According to PBEsol, Mg2LaSbO6 (#146) has a compression modulus of 121 GPa.
At the r²SCAN level, Ni4Ag3 (I4/mmm) shows a compression modulus of 145 GPa.
According to PBEsol, TiNb3B4 (#25) has a compression modulus of 263 GPa.
At the PBEsol level, Nb3Al2Mo3 (#71) shows a compression modulus of 196 GPa.
According to SevenNet-l3i5 (machine-learned potential), MgFeSn2O6 (R3) has a compression modulus of 133 GPa.
According to PET-OMat-S (machine-learned potential), Fe5Ni7 (#12) has a compression modulus of 167 GPa.
At the SevenNet-l3i5 (machine-learned potential) level, SrLa2NbO6 (R-3) shows a compression modulus of 78 GPa.
According to MACE-MPA-0 (machine-learned potential), In2MnZnF6 (#225) has a compression modulus of 67 GPa.